CuGa2La2NaO12Ta2 [P42/n] by r2SCAN meta-GGA → G-modulus 88 GPa, E 227 GPa
HZO [P-1] by r2SCAN meta-GGA → G-modulus 98 GPa, E 251 GPa
C2Ta2Zr [Immm] by r2SCAN meta-GGA → G-modulus 143 GPa, E 352 GPa
Ga4Hf8N [P4/mmm] by r2SCAN meta-GGA → G-modulus 60 GPa, E 156 GPa
Hf2SiB [I41md] by r2SCAN meta-GGA → G-modulus 135 GPa, E 326 GPa
Ruddlesden-Popper barium orthostannate by r2SCAN meta-GGA → G-modulus 56 GPa, E 144 GPa
B8C4Nb3V8Zr [Cmmm] by r2SCAN meta-GGA → G-modulus 191 GPa, E 468 GPa
Al2IrMg2 [P4/nmm] by DFT (PBEsol) → G-modulus 30 GPa, E 79 GPa
Ga3Lu2N3Zr4 [Cmcm] by r2SCAN meta-GGA → G-modulus 84 GPa, E 209 GPa
In3SnTe4Zr4 [P-4m2] by r2SCAN meta-GGA → G-modulus 55 GPa, E 137 GPa
Ga5O12Tl3 [Pc] by r²SCAN+rVV10 → G-modulus 45 GPa, E 120 GPa
Fe2HfSb2Ti [P-4m2] by r2SCAN meta-GGA → G-modulus 69 GPa, E 172 GPa
BiIn15Mg9N32Sn7 [Cm] by r2SCAN meta-GGA → G-modulus 61 GPa, E 158 GPa
Ba2HfTiO6 [Fm-3m] by r2SCAN meta-GGA → G-modulus 112 GPa, E 277 GPa
Ga6GeP8Zn [P-42m] by r2SCAN meta-GGA → G-modulus 57 GPa, E 141 GPa
spinel zinc silicate by r2SCAN meta-GGA → G-modulus 83 GPa, E 220 GPa
Al2OTi4 [P-3m1] by r2SCAN meta-GGA → G-modulus 87 GPa, E 215 GPa
CrBe2 [P63/mmc] by DFT (PBEsol) → G-modulus 171 GPa, E 347 GPa
DyNi2Si [Pnma] by r2SCAN meta-GGA → G-modulus 60 GPa, E 157 GPa
CNTa4 [P-3m1] by r2SCAN meta-GGA → G-modulus 136 GPa, E 351 GPa
BeMn7Ni8 [Pm-3m] by r2SCAN meta-GGA → G-modulus 79 GPa, E 203 GPa
B8MoNb3 [P6/mmm] by r2SCAN meta-GGA → G-modulus 194 GPa, E 480 GPa
Cu2Mg9S10 [P-3m1] by DFT (PBEsol) → G-modulus 44 GPa, E 111 GPa
CdHf7Sn2Ti2 [P4/mmm] by r2SCAN meta-GGA → G-modulus 57 GPa, E 146 GPa
Sc5W2AlB8C2 [P-6m2] by r²SCAN+rVV10 → G-modulus 166 GPa, E 393 GPa
NbS [P-6m2] by r2SCAN meta-GGA → G-modulus 106 GPa, E 269 GPa
Pb4ZrTi3O12 [I4mm] by r2SCAN meta-GGA → G-modulus 43 GPa, E 110 GPa
In7Pd3 [Im-3m] by r2SCAN meta-GGA → G-modulus 43 GPa, E 111 GPa
LaN2Re [P4/mmm] by r2SCAN meta-GGA → G-modulus 113 GPa, E 285 GPa
C2Hf3In MAX phase by r2SCAN meta-GGA → G-modulus 119 GPa, E 286 GPa
O4Y2 [P21/c] by r2SCAN meta-GGA → G-modulus 64 GPa, E 169 GPa
AlN5Na2OSi3 [Pc] by r2SCAN meta-GGA → G-modulus 108 GPa, E 269 GPa